First-principles data

## monoclinic HfO2 [P21/c], Mg on Hf's site next to Nb on Hf's site, charge 0, spin 1/2, about C1 symmetry, nucleus: O with 1 Mg at 2.17 Å and 2 Hf at 2.17 to 2.23 Å, with the most spin
DD-PBE0 on HSE06 geometries results
remark: this charge is never the stable one
isotropic ¹⁷O hyperfine constant A_iso: -42.1 MHz
anisotropic ¹⁷O hyperfine coupling constant b (A∥ = a + 2b): -125 MHz
C_Q(¹⁷O): -14.7 MHz
N↑ − N↓ in the atom's Voronoi cell: 0.845 electrons

## ordered Hf0.5Zr0.5O2 [Pc, #7], La atom occupying a Zr lattice site adjacent to an Al atom occupying a Hf lattice site (La_Zr–Al_Hf), polar orthorhombic phase, Hf and Zr in alternate (001) planes, charge -1, spin 1/2, about C1 symmetry, nucleus: O with 2 Zr at 2.04 to 2.17 Å and 1 Hf at 2.13 Å, 4.57 Å from the atom with the most spin
HSE results
remark: this charge is never the stable one
isotropic ¹⁷O hyperfine constant A_iso: -6.21 MHz
anisotropic ¹⁷O hyperfine coupling constant b (A∥ = a + 2b): -5.44 MHz
C_Q(¹⁷O): 1.42 MHz
electric field gradient asymmetry parameter: 0.72
N↑ − N↓ in the atom's Voronoi cell: 0.030 electrons
local s-channel spin population (PAW-sphere projection): 0.001 electrons

## corundum (Al2O3), Y atom occupying an Al lattice site adjacent to a Ca atom occupying an Al lattice site (Y_Al–Ca_Al), charge 0, spin 1/2, about C1 symmetry, nucleus: O with 2 Al at 1.84 to 1.91 Å, 1 Y at 2.10 Å and 1 Ca at 2.23 Å, 2.26 Å from the atom with the most spin
r2SCAN on HSE06 geometries results
remark: in a test radical the isotropic part was over 25% off the all-electron value
isotropic ¹⁷O hyperfine constant A_iso: -61.8 MHz
anisotropic ¹⁷O hyperfine coupling constant b (A∥ = a + 2b): -44.9 MHz

## baddeleyite (ZrO2), Hf atom occupying a Zr lattice site adjacent to a C atom occupying an O lattice site (Hf_Zr–C_O), charge +3, spin 1/2, on the O site with 3 Zr at a mean 2.09 Å, about C1 symmetry, nucleus: O with 1 C at 1.38 Å and 2 Zr at 2.21 to 2.22 Å, 1.38 Å from the atom with the most spin
DD-PBE0 on HSE06 geometries results
isotropic ¹⁷O hyperfine constant A_iso: -10.3 MHz
anisotropic ¹⁷O hyperfine coupling constant b (A∥ = a + 2b): -18.6 MHz
C_Q(¹⁷O): -7.20 MHz
N↑ − N↓ in the atom's Voronoi cell: 0.107 electrons

## HfSiO4 [I4_1/amd, #141], Si-on-Hf antisite defect adjacent to an Al atom occupying a Si lattice site (Si_Hf–Al_Si), charge -2, spin 1/2, about C1 symmetry, nucleus: O with 1 Si at 1.67 Å, 1 Al at 1.75 Å and 1 Hf at 2.22 Å, 1.67 Å from the atom with the most spin
PBEsol on HSE06 geometries results
isotropic ¹⁷O hyperfine constant A_iso: -55.8 MHz
anisotropic ¹⁷O hyperfine coupling constant b (A∥ = a + 2b): -8.37 MHz
C_Q(¹⁷O): -3.36 MHz
N↑ − N↓ in the atom's Voronoi cell: 0.052 electrons

## β-Ga2O3, O interstitial adjacent to a Hf atom occupying a Ga lattice site (O_i–Hf_Ga), charge 0, spin 1/2, on the Ga site with 6 O at a mean 2.00 Å, about C1 symmetry, nucleus: O with 1 Ga at 2.00 Å, 2 O at 2.05 to 2.20 Å and 1 Hf at 2.08 Å, part of the defect and with the most spin
HSE results
remark: this charge is never the stable one
isotropic ¹⁷O hyperfine constant A_iso: -37.0 MHz
anisotropic ¹⁷O hyperfine coupling constant b (A∥ = a + 2b): -107 MHz
C_Q(¹⁷O): -8.82 MHz
electric field gradient asymmetry parameter: 0.38
N↑ − N↓ in the atom's Voronoi cell: 0.633 electrons
local s-channel spin population (PAW-sphere projection): 0.009 electrons

## quartz (SiO2) [P3_221, #154], Hf atom occupying a Si lattice site adjacent to a F atom occupying an O lattice site (Hf_Si–F_O), charge 0, spin 1/2, about C1 symmetry, nucleus: O with 2 Si at 1.62 Å, 1.62 Å from the atom with the most spin, the lower in isotropic coupling's size of 2 such
HSE results
remark: this charge is never the stable one
isotropic ¹⁷O hyperfine constant A_iso: -43.9 MHz
anisotropic ¹⁷O hyperfine coupling constant b (A∥ = a + 2b): -4.08 MHz
C_Q(¹⁷O): -5.56 MHz
electric field gradient asymmetry parameter: 0.24
N↑ − N↓ in the atom's Voronoi cell: 0.028 electrons
local s-channel spin population (PAW-sphere projection): 0.005 electrons

## wurtzite ZnO, Os atom occupying a Zn lattice site (Os_Zn), charge +1, spin 3/2, about Cs symmetry, nucleus: O with 3 Zn at 2.00 to 2.03 Å and 1 Os at 2.09 Å, 2.09 Å from the atom with the most spin
PBEsol on HSE06 geometries results
remark: the ground state is unsure
isotropic ¹⁷O hyperfine constant A_iso: -0.96 MHz
anisotropic ¹⁷O hyperfine coupling constant b (A∥ = a + 2b): -2.49 MHz
C_Q(¹⁷O): -2.66 MHz
N↑ − N↓ in the atom's Voronoi cell: 0.066 electrons

## hexagonal La2O3 [P-3m1, #164], Si atom occupying a La lattice site adjacent to a N atom occupying an O lattice site (Si_La–N_O), charge +1, spin 1/2, on the O site with 6 La at a mean 2.73 Å, about Cs symmetry, nucleus: O with 4 La at 2.35 to 2.49 Å, 4.73 Å from the atom with the most spin
PBEsol on HSE06 geometries results
remark: this charge is never the stable one
isotropic ¹⁷O hyperfine constant A_iso: -8.61 MHz
anisotropic ¹⁷O hyperfine coupling constant b (A∥ = a + 2b): -4.88 MHz
C_Q(¹⁷O): -0.62 MHz
N↑ − N↓ in the atom's Voronoi cell: 0.032 electrons

## MgO [Fm-3m, #225], Pt atom occupying a Mg lattice site (Pt_Mg), charge -1, spin 1/2, about D4h symmetry, nucleus: O with 5 Mg at 1.99 to 2.13 Å and 1 Pt at 2.25 Å, 2.25 Å from the atom with the most spin, mean of 4 alike
PBEsol on HSE06 geometries results
isotropic ¹⁷O hyperfine constant A_iso: -61.2 MHz
anisotropic ¹⁷O hyperfine coupling constant b (A∥ = a + 2b): -12.4 MHz
C_Q(¹⁷O): -2.75 MHz
N↑ − N↓ in the atom's Voronoi cell: 0.078 electrons

## tetragonal SrTiO3 [I4/mcm], Na on Sr's site next to Na on Sr's site, charge -1, spin 1/2, about C1 symmetry, nucleus: O with 2 Ti at 1.89 to 2.08 Å and 2 Sr at 2.63 to 2.73 Å, 2.65 Å from the atom with the most spin, mean of 2 alike
r2SCAN on HSE06 geometries results
remark: this charge is never the stable one; some of the distortion may be the host's own; in a test radical the isotropic part was over 25% off the all-electron value
isotropic ¹⁷O hyperfine constant A_iso: -14.6 MHz
anisotropic ¹⁷O hyperfine coupling constant b (A∥ = a + 2b): -15.8 MHz

## rutile GeO2 [P4_2/mnm, #136], Tc atom occupying a Ge lattice site (Tc_Ge), charge -1, spin 1, about D2h symmetry, nucleus: O with 3 Ge at 1.87 to 1.92 Å, 3.94 Å from the atom with the most spin, mean of 8 alike
r2SCAN on HSE06 geometries results
remark: in a test radical the isotropic part was over 25% off the all-electron value
isotropic ¹⁷O hyperfine constant A_iso: -1.59 MHz
anisotropic ¹⁷O hyperfine coupling constant b (A∥ = a + 2b): -0.27 MHz